Simulation summary

GaMe3 adsorbed on 4H-SiC(0001), with one OH on each top Si atom, undissociated, 1.02 molecules/nm²; r²SCAN+rVV10 (remark: an idealized termination); shortest nonbonded Ga···O distance between adsorbate Ga and surface O 2.61 Å; largest Δd(Ga-C) on adsorption 0.013 Å